- bilayer of BiTeCl (Cl-Bi-Te from the bottom) on BiTeCl (Te-Bi-Cl from the bottom) sliding from AbC AbC to AbC BcA stacking, stacking listed bottom to top, anions in uppercase: r2SCAN+rVV10 (remark: not checked against measurements) peak interlayer shear stress (out of AbC BcA stacking) 435 MPa
- R-type 2L-MoS$_{2}$ in a sliding-induced stacking transition from AbA BcB to AbA CaC, strain: +4% biaxial, stacking order: bottom → top, anions: uppercase: optB86b-vdW (remark: not checked against measurements) maximum interlayer shear stress 514 MPa
- antiparallel bilayer of boron phosphide on MoS2 sliding from AbA Ba to AbA Cb stacking, stacking sequence read from the bottom up, capital letters denote anions, lattice-matched by strain: optB86b-vdW (remark: not checked against measurements) peak interlayer shear stress (out of AbA Cb stacking) 601 MPa
- bilayer of ZrSSe (Se-Zr-S from the bottom) on GaSe sliding from AbbA BaC to AbbA CbA stacking, stacking sequence read from the bottom up, capital letters denote anions, lattice-matched by strain: r2SCAN+rVV10 (remark: not checked against measurements; the shear stress is rough) peak interlayer shear stress (out of AbbA CbA stacking) 362 MPa